First-principles data

compound	system	functional	result
gaseous ScFCl2	name: dichlorofluoroscandium	ωB97X-D3(BJ)	Hirshfeld charge of the scandium atom 0.80 e; Hirshfeld charge of the fluorine atom -0.30 e; Hirshfeld (stockholder) charge of each Cl atom -0.25 e
gaseous ScCl3(NHMe2)	name: trichloro(dimethylamine)scandium	ωB97X-D3(BJ)	Hirshfeld charge of the scandium atom 0.48 e; Hirshfeld (stockholder) charge of each Cl atom -0.27 e; Hirshfeld charge on the dimethylamine ligand 0.34 e
gaseous ScCl3(OH2)⁻	doublet, anion of: aquatrichloroscandium	ωB97X-D3(BJ)	Hirshfeld charge of the scandium atom 0.16 e; Hirshfeld (stockholder) charge of each Cl atom -0.41 e; Hirshfeld charge on the aqua ligand 0.06 e; Sc Hirshfeld spin population 0.92; Hirshfeld atomic spin population of each Cl 0.02; Hirshfeld spin population on the aqua ligand 0.03
gaseous ScF2⁻	singlet, anion of: scandium difluoride	ωB97X-D3(BJ)	Hirshfeld charge of the scandium atom -0.23 e; Hirshfeld (stockholder) charge of each F atom -0.39 e
gaseous Sc(OMe)3	name: trimethoxoscandium	ωB97X-D3(BJ)	Hirshfeld charge of the scandium atom 0.84 e; charge on each OCH3 ligand (Hirshfeld) -0.28 e
gaseous ScBr3⁺	doublet, cation of: scandium tribromide	ωB97X-D3(BJ)	Hirshfeld charge of the scandium atom 0.81 e; minimum Hirshfeld charge on a single Br atom -0.04 e; max. Hirshfeld charge on one Br atom 0.12 e; Sc Hirshfeld spin population 0.00; lowest Hirshfeld spin population on a single Br atom 0.01; maximum Hirshfeld spin population ρ_s(Br) 0.50
gaseous ScH2(NH2)	name: amidodihydridoscandium	ωB97X-D3(BJ)	Hirshfeld charge of the scandium atom 0.70 e; Hirshfeld charge of each terminal hydrogen attached directly to the central scandium -0.25 e; q_Hirshfeld(NH2 ligand) -0.21 e
gaseous Sc(SiMe3)Cl2	name: dichloro(trimethylsilyl)scandium	ωB97X-D3(BJ)	Hirshfeld charge of the scandium atom 0.61 e; Hirshfeld charge on the trimethylsilyl ligand -0.09 e; Hirshfeld (stockholder) charge of each Cl atom -0.26 e